Q: What does r2SCAN+rVV10 give for the neutral Se vacancy (V$_{Se}$) (site 4 of 8) in NbWMo$_2$Se$_8$ [No. 8] (24-atom supercell)?
A: The average outward breathing displacement of the defect's nearest neighbours is -0.036 Å and the greatest distance moved by any host atom is 0.049 Å.

Q: What does DFT-PBEsol give for TaGa$_2$Al [No. 139]?
A: The N(E) within ~0.2 eV of E$_F$ is 0.189 states/eV per atom, the Fermi-surface average of v$_F$ is 3.409 10⁵ m/s, the G$_H$ is 96.66 GPa, the Young's modulus (Voigt–Reuss–Hill average) is 235.3 GPa, the second-order elastic constant C$_{11}$ is 256.8 GPa and the second-order elastic constant C$_{12}$ is 93.78 GPa.

Task: estimate the r2SCAN+D3(BJ)-ATM result for neutral antisite Se on the Cu sublattice (Se$_{Cu}$) in Ba$_4$Cu$_3$O$_6$Se [No. 229] (vs. pure elements, 28 atoms/cell).
Answer: defect formation energy 1.03 eV

Q: What does DFT-PBEsol give for the AuSb (001) surface [No. 62] (t$_{film}$ = 11.2 Å)?
A: The N(E) within ~0.4 eV of E$_F$ is 0.478 states/eV per atom.

Task: estimate the r2SCAN+rVV10 result for the Ni$_5$O$_8$ (100) surface [No. 12] (t$_{film}$ = 9.0 Å) (remark: not the ground state).
Answer: largest on-site spin moment 1.555 Bohr magnetons

Q: What does DFT (r2SCAN) give for neutral antisite Nb on the Ti sublattice (Nb$_{Ti}$) (site 1 of 3) in NbTi$_3$O$_8$ [No. 25] (24-atom supercell)?
A: The average outward breathing displacement of the defect's nearest neighbours is 0.021 Å and the greatest distance moved by any host atom is 0.080 Å.

Q: What does DFT-PBEsol give for the (100) surface of Cs2SnCl2At2 [I4/mmm] (11.1 Å film)?
A: The calculated band gap is 1.94 eV.

Task: estimate the DFT-PBEsol result for a neutral Ga self-interstitial (Ga$_{i}$) in SrAg$_2$InGa [No. 44] (25-atom supercell).
Answer: N(E) within ~0.4 eV of E$_F$ 0.417 states/eV per atom

Task: estimate the BLYP result for the neutral Ir vacancy (V$_{Ir}$) (site 1 of 2) in Ir$_3$Rh$_5$ [No. 25] (32-atom supercell).
Answer: N(E) within ~0.4 eV of E$_F$ 1.244 states/eV per atom

Task: estimate the optPBE-vdW result for Y2Pt3PdGe4 [C222].
Answer: N(E) within ~0.4 eV of E$_F$ 0.485 states/eV per atom

Task: estimate the DFT (LDA) result for the (110) surface of Ta2WMo [P4/mmm] (9.1 Å film).
Answer: N(E) within ~0.2 eV of E$_F$ 0.871 states/eV per atom

Q: What does DFT (r2SCAN) give for Cr$_{12}$Fe$_2$Ru [No. 87]?
A: The formation energy is 0.32 eV atom⁻¹.

Task: estimate the MACE-MPA-0 (machine-learned potential) result for CoNiIn12 [I4/mmm].
Answer: V/N 24.0 A^3/atom

Task: estimate the MS-PBEl result for the (110) surface of Ir3PtAl4 [P4/mmm] (6.2 Å film) (remark: doubtful: it includes the strain energy of another functional's geometry).
Answer: E$_{surf}$ 2.30 J m-2

Q: What does MACE-MPA-0 (machine-learned potential) give for a substitutional Mo impurity at the Ag site (Mo$_{Ag}$) in Ag$_2$HgSnSe$_4$ [No. 31] (site fraction 1/8)?
A: The substitution energy E$_{sub}$ is 1.33 eV.

Q: What does DFT (r2SCAN) give for Pd substituting for Al in V2AlC MAX phase [P63/mmc] (1 in 8)?
A: The cell length a is 2.885 Å, the unit-cell parameter c is 13.18 Å, the mean distance between the dopant and its 12 nearest neighbours is 2.826 Å and the relative change in volume per atom is 0.535 %.

Q: What does hybrid DFT (HSE06) give for the (101) surface of Sc2Rh4Pt2B [I4/mmm] (4.6 Å film)?
A: The calculated band gap is 0.00 eV.

Task: estimate the DFT (r2SCAN) result for a neutral Mg self-interstitial (Mg$_{i}$) in SrMg$_4$In$_8$ [No. 12] (26-atom supercell).
Answer: greatest distance moved by any host atom 0.663 Å

Task: estimate the DFT (r2SCAN) result for the Sc$_5$GeS$_5$ (010) surface [No. 12] (t$_{film}$ = 7.8 Å).
Answer: E$_{surf}$ 0.65 J m-2

Q: What does hybrid DFT (HSE06) give for a substitutional Au impurity at the Ti site (Au$_{Ti}$) in L12 TiPt$_3$ [No. 221] (site fraction 1/8) (remark: doubtful)?
A: The N(E) within ~0.4 eV of E$_F$ is 0.333 states/eV per atom.

Q: What does DFT-PBEsol give for KAuC$_2$ [No. 123]?
A: The bulk modulus is 40 GPa.

Q: What does vdW-DF2 give for As substituting for Ru in RuO2 [P42/mnm] (1 in 8) (remark: doubtful: it includes the strain energy of another functional's geometry)?
A: The substitution energy E$_{sub}$ is 1.18 eV.

Task: estimate the r2SCAN+D3(BJ) result for AgCu7 [P4/mmm] (remark: doubtful: it includes the strain energy of another functional's geometry).
Answer: formation energy 0.06 eV atom⁻¹

Q: What does DFT-PBEsol give for the Sn$_6$SSe$_5$ (010) surface [No. 12] (t$_{film}$ = 6.3 Å)?
A: The E$_{surf}$ is 0.53 J m-2.

Q: What does HSEsol give for I substituting for S (site 3 of 5) in a sheet of Mo3S5Te (1 in 15) (remark: doubtful)?
A: The EA is 3.88 eV.

Task: estimate the DFT-PBEsol result for a (10-10) film of Fe3Al (about 9 Å thick ({10-10} on the underlying hexagonal axes), with Ni for the outermost Fe).
Answer: mean nearest-neighbour distance 2.453 Å, thickness between the outermost atoms 7.458 Å and shortest interatomic distance between a substituted site and the remainder of the film 2.397 Å

Task: estimate the DFT-PBEsol result for a substitutional Pb impurity at the In site (Pb$_{In}$) (site 1 of 5) in Cu$_{11}$In$_9$ [No. 10] (site fraction 1/18) (remark: doubtful).
Answer: substitution energy E$_{sub}$ 0.80 eV

Task: estimate the hybrid DFT (HSE06) result for the WPt$_2$Ge$_3$ (010) surface [No. 26] (t$_{film}$ = 9.3 Å) (remark: doubtful: it includes the strain energy of another functional's geometry).
Answer: E$_{surf}$ 2.47 J m-2

Task: estimate the N12 result for the TaNiGe (100) surface [No. 62] (t$_{film}$ = 6.2 Å).
Answer: work function φ 4.52 eV

Q: What does DFT (r2SCAN) give for the neutral Ca vacancy (V$_{Ca}$) in Ca$_2$Pd$_4$Ga$_3$Sb [No. 115] (30-atom supercell)?
A: The average outward breathing displacement of the defect's nearest neighbours is -0.010 Å and the greatest distance moved by any host atom is 0.089 Å.

Q: What does DFT (r2SCAN) give for a substitutional Mg impurity at the Au site (Mg$_{Au}$) in NaAuO$_2$ [No. 63] (site fraction 1/8)?
A: The total magnetic moment per cell is 1 Bohr magnetons and the largest on-site spin moment is 0.095 Bohr magnetons.

Task: estimate the PBEsol+DMFT result for BaMnRhP2 [I-4m2].
Answer: maximum PM-phase persistent d-shell moment 0.573 Bohr magnetons and maximum equal-time d-shell moment 2.062 Bohr magnetons